DFT results

An O atom (neighbours Zn at 1.96 Å (which has 5 O), Zn at 2.01 Å (4 O), Zn at 2.09 Å (4 O), In at 2.13 Å (5 O)) in amorphous InGaZnO4 (cooled at 3 K/ps) (defect-free, quenched sample 7, 1 eV broadening, energy scale calibrated to ZnO's measured peak) was studied in r2SCAN with half a core hole (remark: such values missed their lab check; a learned potential made the glass), where its onset of the O K-edge absorption (where the cross-section reaches 0.25 Mb) equals 532.01 eV, its centroid of the O K-edge absorption (over 528 to 548 eV) equals 538.59 eV, its peak energy of the O K-edge absorption (1st of 4 peaks) equals 534.7 eV, its peak energy of the O K-edge absorption (2nd of 4 peaks) equals 537.4 eV, its peak energy of the O K-edge absorption (3rd of 4 peaks) equals 540.2 eV and its peak energy of the O K-edge absorption (4th of 4 peaks) equals 545.6 eV.

Within LAK with a full core hole on r2SCAN geometries, an O atom (neighbours Ga at 1.89 Å (which has 5 O), Ga at 1.97 Å (4 O), Zn at 2.05 Å (4 O), Zn at 2.11 Å (4 O)) in amorphous ternary oxide containing gallium and zinc in a mole ratio of 1 to 1 (pristine, quenched model 7, 1 eV broadening, energies calibrated against the measured ZnO peak) (remark: such values missed their lab check; a learned potential made the glass) is found to have an onset of the O K-edge absorption (where the cross-section reaches 0.25 Mb) of 532.62 eV, a centroid of the O K-edge absorption (over 528 to 548 eV) of 538.64 eV, a peak energy of the O K-edge absorption (1st of 2 peaks) of 535.0 eV and a peak energy of the O K-edge absorption (2nd of 2 peaks) of 538.9 eV.

Within r2SCAN with half a core hole, an O atom (neighbours Ga at 1.85 Å (which has 4 O), Ga at 1.90 Å (4 O), Ga at 1.94 Å (3 O); 2.88 Å from the defect) at an O vacancy (charge 0; the missing O was bonded to 2 Ga and 1 Zn; nearest metals Ga at 1.6 Å, Ga at 1.7 Å, Zn at 2.6 Å, Ga at 3.0 Å and Ga at 3.3 Å) in amorphous ternary oxide containing gallium and zinc in a mole ratio of 5 to 1 (spectral broadening 1 eV, measured ZnO peak used as the energy calibration standard) (remark: such values missed their lab check; a learned potential made the glass) is found to have an onset of the O K-edge absorption (where the cross-section reaches 0.25 Mb) of 533.38 eV, a centroid of the O K-edge absorption (over 528 to 548 eV) of 539.02 eV and a peak energy of the O K-edge absorption (the only peak) of 536.0 eV.

An O atom (neighbours Ga at 1.80 Å (which has 4 O), In at 2.10 Å (5 O), In at 2.31 Å (6 O)) in amorphous In-Ga oxide (In:Ga = 1:2) (defect-free, quenched sample 8, 1 eV broadening, energy scale calibrated to ZnO's measured peak) was studied in r2SCAN with a full core hole (remark: such values missed their lab check; a learned potential made the glass), where its onset of the O K-edge absorption (where the cross-section reaches 0.25 Mb) equals 531.87 eV, its centroid of the O K-edge absorption (over 528 to 548 eV) equals 538.34 eV, its peak energy of the O K-edge absorption (1st of 3 peaks) equals 533.5 eV, its peak energy of the O K-edge absorption (2nd of 3 peaks) equals 537.3 eV and its peak energy of the O K-edge absorption (3rd of 3 peaks) equals 543.0 eV.